Ca₂MoFeSi₂ in P-4m2, #115, at a pressure of 6 GPa by SevenNet-0 (machine-learned potential) -> volume 18.2 Å³ per atom
PbSnSeTe in P4/mmm, #123, at a pressure of 3 GPa by PBE -> volume 30.3 Å³ per atom
2H-metallic silver, +1% [0001] uniaxial strain by LDA -> density of states within about 0.2 eV of the Fermi level 0.287 states/eV per atom, energy relative to the unstrained cell 0.613 meV/atom, uniaxial stress, positive in tension 1.598 GPa
Al in Fm-3m by PET-MAD-S 1.6 (machine-learned potential) -> bulk modulus 83 GPa [observed: bulk modulus 72 GPa (fcc, isothermal)]
ordered AlSe₀.₅S₀.₅ in P-6m2, #187 by PBE+D4 -> energy relative to the P-3m1 order 0.080 meV/atom
rock-salt ZrN in Fm-3m, +3% biaxial strain in the (001) plane by PBE -> density 6.872 g/cm³, mean distance to the nearest neighbour 2.269 Å, shortest distance from Zr to its first shell of neighbours 2.269 Å, longest distance from Zr to its first shell of neighbours 2.367 Å, strain normal to the (001) plane -1.258 % [observed: unstrained ZrN (NaCl type, Fm-3m): density 7.349 g/cm³ (X-ray density)]
PbZnSeTe in P3m1, #156 by HSE06@PBE -> calculated smallest direct gap 1.652 eV
Li₂InPTe in P4/mmm, #123 by PBEsol -> bulk modulus 42 GPa
Hf2SSe2Te, sheet by HSEsol (remark: doubtful: the step to a band edge, which was taken from another method's bands, may not hold here) -> calculated smallest direct gap 0.679 eV
LiNbS₃ in R3c, #161 by r2SCAN -> calculated smallest direct gap 1.283 eV
delta-tungsten mononitride in P-6m2, #187 by MACE-MPA-0 (machine-learned potential) -> elastic constant C44 190.2 GPa
monoclinic indium digermanate, -2% [010] uniaxial strain by TPSS -> calculated smallest direct gap 2.278 eV [observed: unstrained In2Ge2O7 (C2/m): band gap 4.43 eV]
AgNS₂ in Imm2, #44 by revTPSS (remark: doubtful) -> density of states within about 0.2 eV of the Fermi level 0.402 states/eV per atom
CdMgW₂O₈ in P2, #3 by LDA (remark: doubtful) -> hole mass (harmonic mean over directions) 1.991 m_e
dilithium carbonate (Li₂CO₃) in C2/c, #15 by PBEsol+D3(BJ) (remark: doubtful: it relaxed to a cell whose proportions differ from the given one's by over 8%) -> mean electron mass 2.82 electron masses
GeSiO4 in Cmmm by PBE+U -> hole mass (harmonic mean over directions) 1.326 m_e
wurtzite AlN in P63mc by PW91 (remark: doubtful: it includes the strain energy of another functional's geometry) -> energy of formation -1.43 eV per atom [observed: formation enthalpy -318.4 kJ/mol (wurtzite, 300 K)]
Sr₂YV₃O₉ in P1, #1 by PBE+U -> net moment 0.13 μB per atom
Pd2AuIn in Fm-3m, at 2.5 GPa by PET-MAD-S 1.6 (machine-learned potential) -> volume 16.5 Å³ per atom
SnTeSe, nanosheet by HSE06 (remark: doubtful: the step to a band edge, which was taken from another method's bands, may not hold here) -> calculated band gap 0.00 eV
thortveitite-type dizinc pyrophosphate by HSE06@PBE -> calculated smallest direct gap 6.116 eV
LuLaRu₆Si₄ in P6/mmm, #191, biaxially strained by -2% in the (0001) plane by r2SCAN -> density of states within about 0.4 eV of the Fermi level 0.761 states/eV per atom, mean in-plane stress, positive in tension -6.492 GPa
Hf4CN3 in Pm-3m by MACE-MPA-0 (machine-learned potential) -> volume 11.7 Å³ per atom
Mo₄CP₂ in P-62m, #189, in the V₄CP₂ lattice by PBE -> density of states within about 0.4 eV of the Fermi level 0.589 states/eV per atom